Computed values

r2SCAN meta-GGA run on Gd3Al5O12 in Ia-3d finished: ΔHf = -3.52 eV per atom
r2SCAN meta-GGA run on LaTlInBiSe4 in P2/m finished: mean atomic volume = 31.1 A^3/atom
SCAN0 run on Hf2TiSiO8 in P2/m, #10, 9 GPa finished: calculated band gap Eg = 4.93 eV
DFT (PBEsol) run on V4W4Sn in Imm2, #44 finished: mean atomic volume = 15.0 A^3/atom
DFT (PBEsol) run on TaRhCoZn in F-43m, +3.6% biaxial strain in the (110) plane finished: net magnetization = 0.00 μ_B/atom
r2SCAN-L run on TaPb2 in Fddd, #70 finished: N(E) within ~0.4 eV of EF = 0.542 states/eV per atom
PET-OMat-S (machine-learned potential) run on RhCu5 in C2/m finished: ΔHf = 0.02 eV per atom
DFT (PBEsol) run on NiVO3 in R-3, #148 (remark: doubtful) finished: lowest q = 0 optical phonon frequency ν_opt (minus sign if imaginary) = 180.4 cm⁻¹
DFT (PBEsol) run on NiCuAl3 in Imm2 finished: N(E) within ~0.2 eV of EF = 0.291 states/eV per atom
HSE06 hybrid DFT run on Ga2AlP2As in I4/mmm, #139 (remark: doubtful: it includes the strain energy of another functional's geometry) finished: ΔHf = -0.10 eV per atom
GLLB-SC run on Sr2GeS3 in C2/c, #15 finished: calculated band gap Eg = 3.84 eV
HSE06+D3(BJ) run on Y2SSe2 in R3m, #160 finished: calculated direct band gap = 3.313 eV, direction-averaged hole mass mh (harmonic mean) = 0.798 m_0